PBEsol predicts that AgCrHfS4 in P2/m has a formation energy of -0.95 eV/atom. rev-vdW-DF2 gives PbSi2C2Sn in P3m1 a formation energy of 0.06 eV/atom. PW91 gives VWCN in R3m (remark: doubtful: it includes the strain energy of another functional's geometry) a formation energy of -0.48 eV/atom. PBE gives SrZrNi4Si4 in P4mm a formation energy of -0.66 eV/atom. PBEsol predicts that TiNbNi4Al2 in R-3m (remark: doubtful: it includes the strain energy of another functional's geometry) has a formation energy of -0.53 eV/atom. PBEsol+D3(BJ) predicts that Sn2Zn3O5 in R3m (remark: doubtful: it includes the strain energy of another functional's geometry) has a formation energy of -1.23 eV/atom. rVV10 gives GeTaCSn in R3m a formation energy of 0.33 eV/atom. PBE+U predicts that Sr3RuFeO7 in I4mm has a formation energy of -2.45 eV/atom. MACE-MPA-0 (machine-learned potential) predicts that ZnCdGeO3 in P4mm (remark: doubtful: it includes the strain energy of another functional's geometry) has a formation energy of -0.99 eV/atom. PBEsol gives TaW in Cmmm (remark: doubtful: it includes the strain energy of another functional's geometry) a formation energy of -0.05 eV/atom. LDA predicts that AuYO2 in P4mm (remark: doubtful: it includes the strain energy of another functional's geometry) has a formation energy of -1.71 eV/atom. r²SCAN+rVV10 predicts that orthorhombic tridymite (SiO2) in C222_1 (remark: doubtful: it includes the strain energy of another functional's geometry) has a formation energy of -3.06 eV/atom. When SiO2 (phase not stated) is measured, the formation enthalpy is -910.9 kJ/mol (298 K). r2SCAN predicts that Ag2BiAsSnS6 in P312 has a formation energy of -0.22 eV/atom. PET-MAD-S 1.6 (machine-learned potential) predicts that Ge2Sn9C in P3m1 has a formation energy of 0.33 eV/atom. MACE-MPA-0 (machine-learned potential) predicts that HfNb3Se8 in Cmmm has a formation energy of -0.75 eV/atom. PBE predicts that TiAl2N3 in Pmmn (remark: doubtful: it includes the strain energy of another functional's geometry) has a formation energy of -1.39 eV/atom. PBE+D3(BJ) gives TiSSe in P-6m2 a formation energy of -1.13 eV/atom. PBE gives PtAgSnSb in Pmn2_1 a formation energy of -0.16 eV/atom. PET-OMAD-S (machine-learned potential) gives Pt5GaP in P4/mmm a formation energy of -0.48 eV/atom. LDA gives FeNiGe2O6 in R-3 (remark: not the ground state; doubtful: it includes the strain energy of another functional's geometry) a formation energy of -1.41 eV/atom. SevenNet-0 (machine-learned potential) predicts that Mg4CdS5 in I-4m2 has a formation energy of -1.26 eV/atom. PET-OMat-S (machine-learned potential) predicts that Ca2Mn2N in P4/mmm has a formation energy of -0.11 eV/atom. PBE gives NiCoPd in P3m1 a formation energy of 0.07 eV/atom. LDA predicts that PbSiO4 in Cmmm has a formation energy of -1.98 eV/atom. r2SCAN gives VWO5 in I4mm a formation energy of -2.23 eV/atom. PBE gives SmRe2Fe10 in Immm a formation energy of -0.01 eV/atom. LDA gives TiSn3S8 in Pm (remark: doubtful: it includes the strain energy of another functional's geometry) a formation energy of -0.70 eV/atom. rev-vdW-DF2 predicts that NbTaTe4 in P-6m2 has a formation energy of -0.37 eV/atom. PBE gives Hf3Ge3N8 in R3 (remark: doubtful: it includes the strain energy of another functional's geometry) a formation energy of -0.56 eV/atom. PBE predicts that TiVO4 in Cmmm has a formation energy of -2.66 eV/atom. PBE gives NdCoB2 in Pmn2_1 a formation energy of -0.27 eV/atom. PET-MAD-S 1.6+D3(BJ) (machine-learned potential) gives Ta2Nb4AsP5 in Imm2 a formation energy of -1.06 eV/atom.